Simulation summary

Crystal & Symmetry & System & measured & Method & Remark & Result \\
\hline
NbAlCo4 & F-43m & - & - & GGA-PBEsol & - & bulk modulus B0 239 GPa \\
MgTiAu4 & Cmmm, No. 65 & - & - & PET-OMAD-S (machine-learned potential) & without LO-TO splitting & highest-frequency Γ mode without LO–TO splitting 257 cm⁻¹ \\
SrNiSO6 & P312 & - & - & HLE16 & - & calculated E_gap 1.1 eV \\
Pb2ZnSnSe4 & P2/m, No. 10 & - & - & HSE & - & density of electronic states g(E) within roughly 0.2 eV on either side of the Fermi level 0.026 states/eV per atom \\
AgCuV2O4 & P-6m2, No. 187 & - & - & GGA-PBEsol & - & elastic tensor component C13 19.78 GPa; elastic tensor component C33 112.7 GPa; elastic tensor component C44 20.94 GPa; maximum local spin moment 0.330 μ_B; Poisson's ratio (Voigt–Reuss–Hill average) 0.264; longitudinal wave velocity of the polycrystalline aggregate 4.659 km s⁻¹ \\
pyrochlore Ca2Ta2O7 & - & -4.5% uniaxial strain along [111] & - & GGA-PBEsol & - & lowest q = 0 optical phonon frequency ν_opt (minus sign if imaginary) 25.80 cm⁻¹; direction-averaged optical dielectric constant 4.970; direction-averaged n(0) 2.229; birefringence Δn (ne − no) -0.029 \\
Pt5Se6Te4 & P3m1 & - & - & r2SCAN+D3(BJ) & - & density of electronic states g(E) within roughly 0.4 eV on either side of the Fermi level 0.308 states/eV per atom \\
ordered Sc0.75In0.25N & Pmmm, No. 47 & -2.4% biaxial strain in the (010) plane & - & r²SCAN & - & a 3.147 Å; cell length b 4.638 Å; cell parameter along the c axis 6.263 Å; ρ 5.554 g/cm3; mean NN distance 2.209 Å; shortest Sc nearest-neighbour distance 2.180 Å \\
HgMoF6 & R-3m, No. 166 & - & - & WC & - & calculated E_gap 0.7 eV \\
MgZn6S7 & R3m, No. 160 & - & - & r²SCAN & - & enthalpy of formation -1.1 eV/atom \\
Be2Cd2HgS5 & R3m, No. 160 & - & - & TASK & - & average electron effective mass 0.31 m₀ \\
CaRuO4 & I4_1/a, No. 88 & - & - & r²SCAN & - & average electron effective mass 1.99 m₀ \\
CdSiP2 & I-42d & -1.5% biaxial strain in the (001) plane, other dimensions held & unstrained CdSiP2 (chalcopyrite, I-42d): smallest direct gap = 2.65 eV (293 K, thermoreflectance) & LDA & - & calculated minimum vertical band gap 1.257 eV \\
orthorhombic SiSe2 & Ibam, No. 72 & - & - & r2SCAN+D3(BJ) & - & mean κ_lat (T = 300 K) 5.869 W m⁻¹ K⁻¹; Tr(κL)/3 at room temperature with zero isotopic mass variance 6.129 W m⁻¹ K⁻¹ \\
SrSiTeO6 & P-6c2, No. 188 & - & - & mBEEF & - & hole eff. mass (directional harmonic avg.) 2.771 m₀ \\
ZrPtGe & F-43m, No. 216 & -1.5% biaxial strain in the (001) plane & - & DD-r2SCANH & - & calculated minimum vertical band gap 2.381 eV \\
Rb2HgF6 & Fm-3m, No. 225 & - & - & r²SCAN & - & atomic volume 18 A^3/atom \\
FrK4Br5 & Immm, No. 71 & +2.4% uniaxial strain along [010] & - & GGA-PBEsol & - & atomic volume 39 A^3/atom \\
Sc2RhPd & Fm-3m & - & - & SCAN & - & atomic volume 17 A^3/atom \\
Cs6B2AsP3 & P1 & - & - & r²SCAN & doubtful & hole eff. mass (directional harmonic avg.) 1.601 m₀ \\
Ti2NiAl3 & R-3m, No. 166 & on the lattice of Ti2PdAl3 & - & HISS & doubtful: a missing or small moment may come from starting with too little spin, or none & density of electronic states g(E) within roughly 0.2 eV on either side of the Fermi level 0.536 states/eV per atom \\
MgHfIrGa & F-43m, No. 216 & - & - & HSE & - & atomic volume 16 A^3/atom \\
ordered Sn0.5Ge0.25Si0.25 & C2, No. 5 & +1.2% uniaxial strain along [100] & - & PET-OMat-S (machine-learned potential) & - & lowest q = 0 optical phonon frequency ν_opt (minus sign if imaginary) 55.46 cm⁻¹ \\
ordered TiGa0.5Al0.5 & Fm-3m, No. 225 & - & - & HSE & - & calculated E_gap 0.0 eV \\
Hf4IrAg & P4/mmm & - & - & PET-MAD-S 1.6 (machine-learned potential) & - & maximum zone-centre phonon frequency ω_max of the modelled cell 165.1 cm⁻¹ \\
LiFeHf2O6 & R3, No. 146 & - & - & HSE & doubtful: the result may have an error that comes from the set-up or the analysis & mean first-shell distance ⟨R⟩ for the Hf site 2.066 Å \\
TiCoCuGa & F-43m, No. 216 & at 4 GPa & - & PBEsol+SOC & - & density of electronic states g(E) within roughly 0.2 eV on either side of the Fermi level 0.905 states/eV per atom \\
Cu2HgSnS4 & I-42m & -2.4% uniaxial strain along [100] & unstrained Cu2HgSnS4 (stannite, I-42m): a = 5.576, c = 10.871 Å (300 K), density = 5.646 g/cm³ (300 K, X-ray) & r²SCAN & - & cell parameter along the c axis 11.04 Å; ρ 5.618 g/cm3; mean NN distance 2.353 Å; shortest S nearest-neighbour distance 2.303 Å; longest center-to-vertex distance in the S coordination polyhedron 2.565 Å; average strain perpendicular to the loading direction 0.990 % \\
TaTiSi2 & Pmn21 & - & - & r²SCAN & - & density of electronic states g(E) within roughly 0.2 eV on either side of the Fermi level 0.476 states/eV per atom \\
TiNb3Al4 & Pm, No. 6 & - & - & PET-OMAD-S (machine-learned potential) & - & atomic volume 16 A^3/atom \\
ordered Sn0.4Ge0.2Si0.4 & R-3m, No. 166 & -0.8% biaxial strain in the (0001) plane & - & HSE & - & atomic volume 26 A^3/atom \\
CsIBr6 & R-3m & - & - & GGA-PBEsol & - & elastic tensor component C13 6.05 GPa; elastic tensor component C33 29.08 GPa; elastic tensor component C44 3.43 GPa; Poisson's ratio (Voigt–Reuss–Hill average) 0.308; longitudinal wave velocity of the polycrystalline aggregate 1.920 km s⁻¹; aggregate shear-wave velocity VS 1.012 km s⁻¹ \\